[r2SCAN0] SrSiO3 [Pm-3m]: magnetic moment per atom = 0.00 μ_B/atom
[HSE06] Mg12Se2S21 [P3]: calculated energy gap = 3.47 eV
[r2SCAN] (1 1 0)-oriented Sc4Pt4Sb3Te surface [P-43m, #215]: surface energy σ = 1.03 J/m²
[r2SCAN+rVV10] LiBeP [P4/nmm, #129]: calculated energy gap = 1.50 eV
[Boltzmann equation in the hybrid HSE06] CaV4O11 [C2/m, #12], temperature: 300: HSE06 average phonon linewidth-to-frequency ratio at 300 K = 8.3 %
[r2SCAN+U] Ni7O8 [Cmmm, #65]: shear modulus G = 88 GPa, Young modulus = 227 GPa
[r2SCAN, from the elastic constants] P2O5 [C2/c]: compressional wave speed in the polycrystal = 9.47 km/s, polycrystalline shear wave velocity v_s = 5.39 km/s, Debye temperature (T_D) derived from the elastic tensor = 827 K; vs measured: P2O5 (amorphous): longitudinal speed of sound 3936 m/s, or 3.936 km/s, Debye temperature 307 K (from elastic constants)
[Boltzmann equation in r2SCAN] cubic perovskite RbPaO3, temperature: 300: directionally averaged lattice contribution to the thermal conductivity at 300 K (DFT, r2SCAN) = 8 W/mK, lattice thermal conductivity along the least conductive direction at 300 K (BTE, r2SCAN) = 7.98 W/mK, highest-to-lowest directional ratio of lattice thermal conductivity κ_l at 300 K obtained by solving the BTE with r2SCAN force constants = 1.00, average phonon linewidth-to-frequency ratio at 300 K from the Boltzmann transport equation with r2SCAN = 2.06 %, off-diagonal share of the lattice thermal conductivity at 300 K from r2SCAN Boltzmann transport = 3.28 %
[r2SCAN+rVV10] (11-23)-oriented ordered MgSe0.75S0.25 surface [R3m, #160]: surface energy σ = 0.81 J/m²
[r2SCAN] Li2Si [R-3m, #166]: magnetic moment per atom = 0.00 μ_B/atom
[r2SCAN+U] double perovskite Ba2MgMoO6: bulk modulus B = 134 GPa
[Boltzmann equation in r2SCAN] MgSnSb2 [I-42d], temperature: 300: orientation-averaged phonon thermal conductivity at 300 K from r²SCAN Boltzmann transport calculations = 9.77 W/mK, lattice thermal conductivity along the least conductive direction at 300 K (BTE, r2SCAN) = 9.66 W/mK, highest-to-lowest directional ratio of lattice thermal conductivity κ_l at 300 K obtained by solving the BTE with r2SCAN force constants = 1.04, average phonon linewidth-to-frequency ratio at 300 K from the Boltzmann transport equation with r2SCAN = 0.89 %, off-diagonal share of the lattice thermal conductivity at 300 K from r2SCAN Boltzmann transport = 0.80 %
[r2SCAN] (10-12)-oriented Zr3Ni2CuSn3 surface [P3m1, #156], spin polarisation off: surface energy σ = 1.74 J/m²
[r2SCAN] PdGe3O8 [Cmmm, #65], temperature: 300: lattice thermal conductivity along the most conductive direction at 300 K (BTE, r2SCAN) = 52.75 W/mK, lattice contribution to the thermal conductivity at 300 K (directional average, single isotope per element, r2SCAN + BTE) = 41.40 W/mK, 4-phonon to total scattering rate ratio for heat-carrying modes (phonon BTE, r2SCAN, 300 K) = 4.0 %, phonon mean free path at 50% cumulative lattice thermal conductivity at 300 K (BTE, r2SCAN) = 74.7 nm, phononic thermal conductivity κ_ph parallel to the crystallographic a axis at 300 K from the BTE at the r2SCAN level = 31.02 W/mK, lattice thermal cond. κ_latt ∥ b (T = 300 K, r2SCAN, Boltzmann eq.) = 33.82 W/mK
[Boltzmann equation in PET-MAD, on a structure that the potential relaxed and DFT didn't] Ge2ON2 [P6_3/m, #176], temperature: 300: mean lattice thermal conductivity κ_L at 300 K (BTE, machine learning potential) = 20.89 W/mK, BTE-calculated κ_latt in the direction of easiest heat flow at 300 K (ML interatomic potential) = 48.07 W/mK, LTC in the most thermally resistive direction at 300 K from the phonon Boltzmann equation with MLIP force constants = 7.29 W/mK, max-to-min anisotropy ratio of the phonon thermal conductivity at 300 K from BTE calculations with a machine-learned force field = 6.59, average isotopically pure lattice thermal conductivity at 300 K (BTE, machine-learning potential) = 22.28 W/mK, average fractional linewidth Γ/ω at T = 300 K from the phonon BTE with an ML potential = 0.50 %
[r2SCAN] RuB [I4_1md, #109]: magnetic moment per atom = 0.00 μ_B/atom